Calculated properties

crystal, symmetry, theory, remark, ΔEf [eV per atom]
monoclinic VPtTe₄, No. 10, LDA, doubtful: it includes the strain energy of another functional's geometry, -0.2
NbSiC2, P63mc, WC, -, 0.1